{"compound": "clean (110) surface of tungsten", "system": "reaction Mo(NtBu)2(NMe2)2 → Mo(NtBu)2(NMe2)* + NMe2* (Mo(NtBu)2(NMe2)2 = bis(tert-butylimido)bis(dimethylamido)molybdenum) at a full inhibitor layer of aniline (bound by aniline → C6H6N* + ½ H2; 2.7 per nm²), less one molecule per cell,, in-plane cell area 1.48 nm²", "method": "optB88-vdW//r²SCAN+rVV10", "remark": "not checked against measurements; an unconfirmed saddle", "transition-state energy (relative to the separated reactants) [eV]": -0.14, "activation barrier (from the adsorbed state) [eV]": 1.21, "shift of the transition-state energy by the inhibitor (inhibited less uninhibited surface, each at its best site) [eV]": 4.65}
{"compound": "amorphous SiO2 with 4.1×10¹⁴ OH/cm²", "system": "reaction Ru(tmm)(CO)3 → Ru(tmm)(CO)2* + CO (Ru(tmm)(CO)3 = tricarbonyl(trimethylenemethane)ruthenium) at a full inhibitor layer of phenylphosphonic acid (bound by PhPO3H2 + OH* → PC6H6O3* + H2O; 3.4 per nm²), in-plane cell area 1.45 nm²", "method": "HSE06-D3(BJ)//r²SCAN+rVV10", "remark": "not checked against measurements; from a constrained structure, not a true saddle; one patch of a glass that a learned potential made; the slab has a lower form", "transition-state energy (relative to the separated reactants) [eV]": 5.93, "activation barrier (from the adsorbed state) [eV]": 6.53, "shift of the transition-state energy by the inhibitor (inhibited less uninhibited surface, each at its best site) [eV]": 4.99}
{"compound": "bare TiN(100) surface", "system": "reaction AlHMe2 → C2H6Al* + H* (by C-H scission, on the surface's metal atoms; AlHMe2 = hydridodimethylaluminium) at a full inhibitor layer of aniline (bound by aniline → C6H6N* + ½ H2; 4.5 per nm²), less one molecule per cell,, in-plane cell area 1.78 nm²", "method": "r²SCAN+rVV10", "remark": "not checked against measurements", "transition-state energy (relative to the separated reactants) [eV]": 0.44, "activation barrier (from the adsorbed state) [eV]": 2.35, "shift of the transition-state energy by the inhibitor (inhibited less uninhibited surface, each at its best site) [eV]": 1.17, "reaction energy (from the separated reactants to the adsorbed products) [eV]": -0.77}
{"compound": "clean (111) surface of copper", "system": "reaction Ru(PhEt)(Et-chd) → Ru(PhEt)* + Et-chd* (Ru(PhEt)(Et-chd) = (1-ethyl-1,4-cyclohexadiene)(ethylbenzene)ruthenium) at a full inhibitor layer of butanethiol (bound by BuSH → C4H9S* + ½ H2; 6.1 per nm²), less one molecule per cell,, in-plane cell area 1.48 nm²", "method": "rev-vdW-DF2//r²SCAN+rVV10", "remark": "not checked against measurements; a surface atom is drawn up, over an unknown barrier; from a constrained structure, not a true saddle; its electronic state is in doubt; the inhibitors move aside, over an unknown barrier", "transition-state energy (relative to the separated reactants) [eV]": 3.50, "activation barrier (from the adsorbed state) [eV]": 4.10, "shift of the transition-state energy by the inhibitor (inhibited less uninhibited surface, each at its best site) [eV]": 3.29}
{"compound": "amorphous Si3N4 with 4.3 NH2 and 4.3 NH per nm²", "system": "reaction N-H* + Ru(EtCp)2 → N-Ru(EtCp)* + EtCpH (Ru(EtCp)2 = bis(ethylcyclopentadienyl)ruthenium) at a full inhibitor layer of (3-aminopropyl)triethoxysilane (bound by APTES → SiC9H22NO3* + H*; 1.7 per nm²), 1.16 nm² cell", "method": "optB88-vdW//r²SCAN+rVV10", "remark": "not checked against measurements; an unconfirmed saddle; its edge-sharing tetrahedra may be unusually reactive; one patch of a glass that a learned potential made; the reference layer relaxed to a lower form; the slab has a lower form", "transition-state energy (relative to the separated reactants) [eV]": 1.58, "activation barrier (from the adsorbed state) [eV]": 2.76, "shift of the transition-state energy by the inhibitor (inhibited less uninhibited surface, each at its best site) [eV]": 0.28}
{"compound": "clean (0001) surface of ruthenium", "system": "reaction Hf(NMe2)4 → C8H23HfN4* + H* (by C-H scission; Hf(NMe2)4 = tetrakis(dimethylamido)hafnium) at a full inhibitor layer of p-toluidine (bound by toluidine → C7H8N* + ½ H2; 1.9 per nm²), less one molecule per cell,, in-plane cell area 1.57 nm²", "method": "rev-vdW-DF2//r²SCAN+rVV10", "remark": "not checked against measurements", "transition-state energy (relative to the separated reactants) [eV]": -1.53, "activation barrier (from the adsorbed state) [eV]": 0.26, "shift of the transition-state energy by the inhibitor (inhibited less uninhibited surface, each at its best site) [eV]": 1.31, "reaction energy (from the separated reactants to the adsorbed products) [eV]": -2.28}
{"compound": "bare Pt(111)", "system": "reaction Ru(cymene)(chd) → Ru(chd)* + cymene* (Ru(cymene)(chd) = (1,3-cyclohexadiene)(p-cymene)ruthenium), 1.07 nm² cell", "method": "r²SCAN+rVV10", "remark": "this method missed its lab check on barriers; from a constrained structure, not a true saddle; its electronic state is in doubt", "transition-state energy (relative to the separated reactants) [eV]": -2.86}
{"compound": "bare amorphous HfO2 surface", "system": "reaction Ru(tmm)(CO)3 → Ru(tmm)(CO)2* + CO (Ru(tmm)(CO)3 = tricarbonyl(trimethylenemethane)ruthenium) at a full inhibitor layer of aniline (bound by aniline → C6H6N* + H*; 1.7 per nm²), in-plane cell area 1.19 nm²", "method": "ωB97M-V//r²SCAN+rVV10", "remark": "not checked against measurements; an unconfirmed saddle; one patch of a glass that a learned potential made", "transition-state energy (relative to the separated reactants) [eV]": 1.00, "activation barrier (from the adsorbed state) [eV]": 1.83, "shift of the transition-state energy by the inhibitor (inhibited less uninhibited surface, each at its best site) [eV]": 0.85}
{"compound": "disordered RuO2 layer on Ru(0001), with 3.8 OH per nm² (a model of ruthenium's native oxide)", "system": "reaction MoCl5 → MoCl4* + Cl* at a full inhibitor layer of acetylacetone (enol) (bound by Hacac + OH* → C5H7O2* + H2O; 2.5 per nm²), less one molecule per cell,, 1.57 nm² cell", "method": "optB88-vdW//r²SCAN+rVV10", "remark": "not checked against measurements; its electronic state is in doubt; one patch of a glass that a learned potential made", "transition-state energy (relative to the separated reactants) [eV]": -1.56, "activation barrier (from the adsorbed state) [eV]": 0.75, "shift of the transition-state energy by the inhibitor (inhibited less uninhibited surface, each at its best site) [eV]": 0.43}
{"compound": "(0001)-oriented hexagonal La2O3 with a hydroxyl-terminated surface carrying 10.0 OH sites per nm²", "system": "reaction Ru(tmm)(CO)3 → Ru(tmm)(CO)2* + CO (Ru(tmm)(CO)3 = tricarbonyl(trimethylenemethane)ruthenium) at a full inhibitor layer of aniline (bound by aniline + OH* → C6H6N* + H2O; 3.3 per nm²), less one molecule per cell,, in-plane cell area 1.20 nm²", "method": "optB88-vdW//r²SCAN+rVV10", "remark": "not checked against measurements; the slab has a lower form; the surface has many forms, and lower ones may exist", "transition-state energy (relative to the separated reactants) [eV]": 0.89, "activation barrier (from the adsorbed state) [eV]": 1.86, "shift of the transition-state energy by the inhibitor (inhibited less uninhibited surface, each at its best site) [eV]": 0.24, "reaction energy (from the separated reactants to the adsorbed products) [eV]": 0.80, "reaction energy (from the separated reactants to the separated products) [eV]": 0.91}
{"compound": "clean (0001) surface of cobalt", "system": "reaction Ru(acac)2(CO)2 → Ru(acac)(CO)2* + acac* (Ru(acac)2(CO)2 = bis(acetylacetonato)dicarbonylruthenium), in-plane cell area 1.47 nm²", "method": "RPBE//r²SCAN+rVV10", "remark": "r2SCAN+rVV10 missed its lab check on barriers; a higher saddle may lie on the way", "transition-state energy (relative to the separated reactants) [eV]": 2.87}
{"compound": "amorphous Al2O3 with 7.2 OH per nm²", "system": "reaction O-H* + MoCl5 → O-MoCl4* + HCl at a full inhibitor layer of trimethoxy(phenyl)silane (bound by SiPh(OMe)3 + H* → SiC8H11O2* + CH4O; 1.8 per nm²), less one molecule per cell,, 1.11 nm² cell", "method": "r²SCAN+rVV10", "remark": "not checked against measurements; one patch of a glass that a learned potential made; the slab has a lower form", "transition-state energy (relative to the separated reactants) [eV]": -1.02, "activation barrier (from the adsorbed state) [eV]": 0.65, "shift of the transition-state energy by the inhibitor (inhibited less uninhibited surface, each at its best site) [eV]": 0.29, "reaction energy (from the separated reactants to the adsorbed products) [eV]": -1.82, "reaction energy (from the separated reactants to the separated products) [eV]": -1.50}
{"compound": "θ-TaN(0001), with a full layer of NH in the places of the next N", "system": "reaction N-H* + Hf(NMe2)4 → N-Hf(NMe2)3* + HNMe2 (Hf(NMe2)4 = tetrakis(dimethylamido)hafnium), in-plane cell area 0.89 nm²", "method": "optB88-vdW//r²SCAN+rVV10", "remark": "r2SCAN+rVV10 missed its lab check on barriers; crowded by its periodic images; its electronic state is in doubt", "transition-state energy (relative to the separated reactants) [eV]": -0.12}
{"compound": "monoclinic ZrO2(-111), hydroxylated (4.5 bridging OH per nm²)", "system": "reaction MoCl5 → MoCl4* + Cl* at a full inhibitor layer of butanal (bound by butanal + H* → C4H9O*; 3.0 per nm²), less one molecule per cell,, in-plane cell area 1.33 nm²", "method": "optB88-vdW//r²SCAN+rVV10", "remark": "not checked against measurements; an unconfirmed saddle; the true top may be higher", "transition-state energy (relative to the separated reactants) [eV]": -2.54, "shift of the transition-state energy by the inhibitor (inhibited less uninhibited surface, each at its best site) [eV]": 0.19}
{"compound": "clean (001) surface of C54-TiSi2", "system": "reaction Hf(NMe2)4 → Hf(NMe2)3* + NMe2* (Hf(NMe2)4 = tetrakis(dimethylamido)hafnium) at a full inhibitor layer of ethanol (bound by EtOH → C2H5O* + H*; 5.1 per nm²), in-plane cell area 1.57 nm²", "method": "r²SCAN+rVV10", "remark": "not checked against measurements; from a constrained structure, not a true saddle; the inhibitors move aside, over an unknown barrier; the slab has a lower form", "transition-state energy (relative to the separated reactants) [eV]": 1.94, "activation barrier (from the adsorbed state) [eV]": 2.56, "shift of the transition-state energy by the inhibitor (inhibited less uninhibited surface, each at its best site) [eV]": 4.76}
{"compound": "Mo native oxide, modeled as a-MoO3 with 4.1 OH/nm²", "system": "reaction O-[C4H12NSi]* + Ru(EtCp)2 → O-Ru(EtCp)* + [C4H12NSi]EtCp (Ru(EtCp)2 = bis(ethylcyclopentadienyl)ruthenium) at a full inhibitor layer of bis(dimethylamino)dimethylsilane (bound by SiMe2(NMe2)2 + H* → SiC4H12N* + C2H7N; 2.0 per nm²), less one molecule per cell,, in-plane cell area 1.46 nm²", "method": "rev-vdW-DF2//r²SCAN+rVV10", "remark": "not checked against measurements; from a constrained structure, not a true saddle; its electronic state is in doubt; one patch of a glass that a learned potential made", "transition-state energy (relative to the separated reactants) [eV]": 2.49}
{"compound": "bare NiAl(110) surface", "system": "reaction [C4H9S]* + MoCl5 → Cl* + [C4H9S]MoCl4 at a full inhibitor layer of butanethiol (bound by BuSH → C4H9S* + ½ H2; 6.5 per nm²), in-plane cell area 0.92 nm²", "method": "r²SCAN+rVV10", "remark": "not checked against measurements; an inhibitor lifts off the surface, over an unknown barrier; from a constrained structure, not a true saddle; includes a rearrangement of the surface; the top is only an upper limit; the top may be a constrained point on the way into the layer", "transition-state energy (relative to the separated reactants) [eV]": 1.10}
{"compound": "bare Rh(111)", "system": "reaction Ru(EtCp)2 → C14H17Ru* + H* (by C-H scission; Ru(EtCp)2 = bis(ethylcyclopentadienyl)ruthenium) at a full inhibitor layer of aniline (bound by aniline → C6H6N* + ½ H2; 3.0 per nm²), 0.99 nm² cell", "method": "optB88-vdW//r²SCAN+rVV10", "remark": "not checked against measurements; its electronic state is in doubt; r2SCAN+rVV10's magnetism here may be an artefact", "transition-state energy (relative to the separated reactants) [eV]": 0.46, "shift of the transition-state energy by the inhibitor (inhibited less uninhibited surface, each at its best site) [eV]": 1.84, "reaction energy (from the separated reactants to the adsorbed products) [eV]": 0.26}